DFT results

Calculations on Bi substituting for Hg in stannite Cu2HgSiTe4 (space group I-42m) (1 in 5) with r²SCAN yield a cell spin magnetic moment of 1 μ_B and a maximum local spin moment of 0.269 μ_B.